Computed values

Formula  Case  Method  Remark  Quadrupole coupling C_Q of ¹⁷O [MHz]
am-InGaZnO<sub>4</sub>  O atom (bonded to 2 In, 1 Ga and 1 Zn; 3.51 Å from the defect) at interstitial H (charge -1; as a hydroxyl; nearest metals Ga at 2.6 Å, Zn at 2.6 Å, Zn at 2.8 Å, In at 2.9 Å and In at 3.1 Å)  LAK on r2SCAN geometries  such values missed their lab check; a learned potential made the glass; metals trap two of the electrons, and in HSE06 such forms are almost never as stable as charge +1  -1.76